Computed values

formula & space group & system & theory & remark & result \\
\hline
reaction Cu(P(CH3)3)(acac)* + H* → Cu(P(CH3)3)* + Hacac* on Al-terminated θ-CuAl2(001) & - & Hacac: acetylacetone (enol), acac: acetylacetonate & harmonic transition-state theory on r2SCAN+rVV10//rev-vdW-DF2 & the same calculation in rev-vdW-DF2 missed its lab check on barriers; a bond is so stretched that an adsorbate may be little more than its pieces; the barrier may be far too high, as the path may not begin at the reactant's lowest pose; probably too high; only an estimate, as no saddle converged & common logarithm of the rate constant of the forward reaction in s⁻¹ per site, at 200 °C and unit coverages -3.5; common logarithm of the rate constant of the forward reaction in s⁻¹ per site, at 300 °C and unit coverages -0.2; common logarithm of the rate constant of the forward reaction in s⁻¹ per site, at 400 °C and unit coverages 2.1 \\
gas-phase reaction ScCl3(OMe2) → ScCl3 + Me2O & - & - & a collision-limit estimate on ωB97M(2)//PBE0-D3(BJ) & not checked against measurements & upper bound on log10(k∞/s⁻¹) at 200 °C 1.0; upper bound on log10(k∞/s⁻¹) at 300 °C 3.9; upper bound on log10(k∞/s⁻¹) at 400 °C 5.9 \\
Si & Fd-3m & ordered substitutional alloy with As occupying 1/32 of the Si sites, I-43m Si31As cell, zero net charge, (111)[11-2] shear deformation with all other strains free to relax & DFT-PBEsol & - & τ_true(γ = 1.4%) 0.52 GPa; τ_true(γ = 3.5%) 1.31 GPa; τ_true(γ = 7%) 2.31 GPa; τ_true(γ = 10.5%) 3.36 GPa; τ_true(γ = 14%) 4.49 GPa; τ_true(γ = 17.5%) 5.38 GPa \\
amorphous Al2O3 with 7.2 OH per nm² & - & (ethylcyclopentadienyl)(pyrrolyl)ruthenium adsorbed, 1.11 nm² cell & transition-state theory on HSE06-D3(BJ)//r2SCAN+rVV10 & not checked against measurements; one patch of a glass that a learned potential made; the slab has a lower form & Arrhenius parameter Ea of molecular desorption at 250 °C 1.94 eV; log10[k_des,mol (s⁻¹)] at 150 °C -4.1; log10[k_des,mol (s⁻¹)] at 250 °C 0.3; log10[k_des,mol (s⁻¹)] at 350 °C 3.3; log10[k_des,mol (s⁻¹)] at 450 °C 5.4 \\
Ti2AlN & P6_3/mmc & H interstitial migration, highest-energy transition state of (001) in-plane migration, H with 1 Al and 2 Ti neighbors & DFT (r2SCAN) & rough, from a coarse k-mesh & relaxation volume 1.6 Å^3 \\
ZnInGaO4 & R3m & Ta_Zn defect, modeled as ordered, q = +3 defects at 1E20/cm³, no phonon scattering by electrons or holes & PBEsol (partly with r2SCAN force constants) + T-matrix and Boltzmann transport & the same calculation in r2SCAN missed its lab check on dopants that give free carriers; the defect's scattering is probably a little low; the real, disordered material conducts heat much less well & in-plane (⊥ c) lattice thermal conductivity at room temperature 17.2 W/mK; c-axis lattice thermal conductivity κL at room temperature 13.2 W/mK \\
the gas-phase dissociative electron attachment e⁻ + IrF3(OH) → IrF2(OH)⁻ + F & - & - & B2GP-PLYP-D3(BJ)//ωB97X-D3(BJ) & not checked against measurements & reaction threshold energy from thermochemistry at 0 K 1.11 eV \\
aqueous ligand substitution [Zr(OH)4(H2O)2] + HNO2 → [Zr(NO2)(OH)3(H2O)2] + H2O & - & ligand, in any protonation state: nitrite & r2SCAN-D4/SMD//B3LYP-D4 with 12 explicit outer waters & not checked against measurements, and ωB97M-V/SMD's mean absolute error on binding constants is 1.8 log units & base-10 logarithm of the equilibrium constant at 25 °C 3.3 \\